First-principles data

With HSE06 hybrid DFT, we obtain for Al4SbP3 [P-43m] a calculated direct band gap of 1.203 eV.
Calculations on BaPbTiSnO6 [P4/nmm] with RPBE (remark: doubtful: it includes the strain energy of another functional's geometry) yield a relative energy vs. F-43m ordering of 0.376 meV/atom.
With DFT (PBEsol), we obtain for NaLiB2F8 [Amm2] a lowest optical phonon frequency at Γ (imaginary shown as negative) of -91.71 cm-1.
With PET-OMAD-S (machine-learned potential), we obtain for hexagonal ordered Ta0.5Nb0.5C [P-6m2, No. 187] (external pressure of 20 GPa) an atomic volume of 12.0 A^3/atom.
Calculations on monoclinic Li4Co3OF8 [Cm, No. 8] (-1% biaxial strain parallel to (100)) with r2SCAN meta-GGA yield a longest F bond length in the first coordination shell of 2.225 Å and an out-of-plane strain normal to (100) of 0.751 %.
Calculations on orthorhombic ordered Mo0.75W0.25Se2 [Imm2, No. 44] (+1.2% biaxial strain parallel to (010)) with DFT-LDA yield a calculated direct band gap of 1.285 eV.
With r2SCAN meta-GGA, we obtain for tetragonal SrPbTi2O6 [P4/mmm, No. 123] a formation energy from the elements of -3.03 eV per atom.
Calculations on Na3GdBr6 [R3] (+1.5% uniaxial strain along [0001], other dimensions held) with HSEsol yield a magnetic moment per atom of 0.70 Bohr magnetons per atom.